DFT results

According to DFT (r2SCAN), Mg<sub>4</sub>Bi<sub>3</sub> [I-43d, #220] has an electronic density of states near the Fermi level (within about 0.4 eV) of 0.482 states/eV per atom.

At the DFT (PBEsol) level, the Mg<sub>3</sub>PtAu<sub>2</sub>(101) surface [P4/mmm, #123] (9.1 Å film) shows an electronic density of states near the Fermi level (within about 0.2 eV) of 0.359 states/eV per atom.

According to PET-MAD-S 1.6 (machine-learned potential), La8PtAu2 [C2/m] has a bulk modulus B of 34 GPa.

According to DFT (PBEsol), the Fe<sub>2</sub>Ni<sub>3</sub>Cu(110) surface [P4/mmm, #123] (10.5 Å film) has a magnetization M of 1.19 μB/atom.